DFT results

DFT (r2SCAN) gives Yb2Te4O11 (C2/c) an electron occupation of the 5d subshell per ytterbium atom of 1.2, an occupied Yb 5d band center relative to the valence band maximum of -3.55 eV, an electron occupation of the 4f subshell per ytterbium atom of 13, an occupied Yb 4f band center relative to the valence band maximum of -1.61 eV, an electron occupation of the 5s subshell per tellurium atom of 1.3 and an occupied Te 5s band center relative to the valence band maximum of -8.26 eV.
r2SCAN+U gives Cr4La3SrO12 (Cm, No. 8) an electron occupation of the 5d subshell per lanthanum atom of 1.1, a band center ε_5d − EF of occupied La states of -3.71 eV, an electron occupation of the 4f subshell per lanthanum atom of 0.2, a band center ε_4f − EF of occupied La states of -2.73 eV, an electron occupation of the 3d subshell per chromium atom of 4.1 and a band center ε_3d − EF of occupied Cr states of -2.78 eV.